DFT results

formula  space group  functional  result
6H-BaRuO3  P63/mmc  HSE06  computed E_gap 0.00 eV
Ba2TeBr2  P-3m1  r2SCAN+rVV10  ab-plane effective electron mass 0.59 m_e; effective mass of electrons along the crystallographic c axis 0.55 m_e
Cs2HgSe2  Pbam  r2SCAN+rVV10  energy above the hull (EAH) 0.0 meV atom⁻¹; cohesive energy 2.59 eV/atom; density ρ 5.19 g/cm3; formation energy with SOC -1.056 eV/atom
C8H8CuN4NaO2Se4  P21/c  r2SCAN+rVV10  me* 14.00 m_e
C17H10N2O4  P-1  r2SCAN+rVV10  energy above the hull (EAH) 226 meV atom⁻¹; cohesive energy 5.53 eV/atom; density ρ 1.54 g/cm3
SbSe2  Cmcm  r2SCAN+rVV10  average QTAIM charge of Sb 1.00 e; average QTAIM charge of Se -0.50 e
Tl2HgCl4  Pbam  r2SCAN+rVV10  n(Tl 6s) per atom summed over filled states 1.9; centre of gravity of the occupied Tl 6s states with respect to the top of the valence band -3.16 eV; n(Tl 6p) per atom summed over filled states 0.8; n(Hg 5d) per atom summed over filled states 10; centre of gravity of the occupied Hg 5d states with respect to the top of the valence band -5.52 eV; n(Cl 3p) per atom summed over filled states 5.5
La2Pd4Ga3  Cmce  r2SCAN  width of the energy range where the principal components of Re ε differ in sign 0.00 eV; mean ε2 over 800–2500 nm (interband only, no Drude term) 43